First-principles data

Q: What does DFT (PBEsol) give for an isolated Ru adatom on Ti(0001) under 3% biaxial tensile strain?
A: The nearest-neighbor Ti distance at the lowest-energy site is 2.32 angstrom, the adatom height at the lowest-energy site, relative to the outermost atom of the clean surface is 1.53 angstrom and the magnitude of the adatom's Hirshfeld magnetic moment (spin only) at the lowest-energy site is 0.01 μB.

Q: What does r2SCAN+rVV10 give for an isolated Sb adatom on the bare TiN(100) surface (remark: the program warned about an electronic state)?
A: The adatom–Ti bond length (shortest) at the lowest-barrier diffusion transition state is 2.84 angstrom, the vertical distance above the clean surface's outermost atom at the saddle of the minimum-barrier hop is 2.41 angstrom, the Bader charge at the saddle point of the lowest-barrier hop is -0.54 e and the adatom spin moment magnitude (Hirshfeld) at the lowest-barrier hopping saddle point is 0.81 μB.